First-principles data

## hexagonal Sc2SbBi in P63/mmc, ε_biax = +1.5% in the (0001) plane, all other strains zero
DFT (r2SCAN) results
density of states within about 0.2 eV of the Fermi level: 0.184 states/eV per atom
energy relative to the unstrained cell: 5.300 meV/atom
mean in-plane stress, positive in tension: 2.079 GPa

## trigonal WTa5 in P-3m1, pressure: 8 GPa
DFT (PBEsol) results
density of states within about 0.2 eV of the Fermi level: 1.062 states/eV per atom

## cubic AlZnCuAg in F-43m
DFT (r2SCAN) results
density of states within about 0.2 eV of the Fermi level: 0.171 states/eV per atom
mean Fermi velocity: 15.08 10⁵ m/s

## SnGeSi in P-3m1, +1.5% biaxial strain in the (0001) plane
DFT (r2SCAN) results
density of states within about 0.2 eV of the Fermi level: 0.031 states/eV per atom
energy relative to the unstrained cell: 4.980 meV/atom
mean in-plane stress, positive in tension: 2.123 GPa

## cubic InLa7 in Fm-3m, under uniaxial strain of +4.5% in the [110] direction
hybrid DFT (HSE06) results
density of states within about 0.2 eV of the Fermi level: 1.128 states/eV per atom
energy relative to the unstrained cell: 4.894 meV/atom
uniaxial stress, positive in tension: 1.089 GPa

## tetragonal Al3Co2Ru in P4/mmm
DFT-LDA results
density of states within about 0.2 eV of the Fermi level: 0.456 states/eV per atom

## orthorhombic Si2CGe in Pmn21, under uniaxial strain of +1.2% in the [010] direction
BEEF-vdW results
density of states within about 0.2 eV of the Fermi level: 0.175 states/eV per atom

## orthorhombic RhNiMo2 in Cmmm
HISS results
density of states within about 0.2 eV of the Fermi level: 0.492 states/eV per atom
mean Fermi velocity: 5.483 10⁵ m/s

## monoclinic W2VN3 in Cm, keeping the TaW2N3 lattice
AM05 results
density of states within about 0.2 eV of the Fermi level: 0.568 states/eV per atom

## trigonal Al3CuNiPt in P3m1, under uniaxial strain of +2.4% in the [1-100] direction
DFT-LDA results
density of states within about 0.2 eV of the Fermi level: 0.245 states/eV per atom
uniaxial stress, positive in tension: 2.998 GPa

## orthorhombic IrAgNiCo in Pmm2, under uniaxial strain of -1% in the [010] direction
DFT (r2SCAN) results
density of states within about 0.2 eV of the Fermi level: 0.893 states/eV per atom
mean Fermi velocity: 2.690 10⁵ m/s
spin polarisation near the Fermi level: -53.56 %
largest spin moment on one atom: 2.147 μB
energy relative to the unstrained cell: 0.999 meV/atom
uniaxial stress, positive in tension: -2.588 GPa

## cubic Al4NbZr in F-43m, +0.5% biaxial strain parallel to (001)
r2SCAN+rVV10 results
density of states within about 0.2 eV of the Fermi level: 0.362 states/eV per atom
energy relative to the unstrained cell: 0.811 meV/atom
mean in-plane stress, positive in tension: 1.558 GPa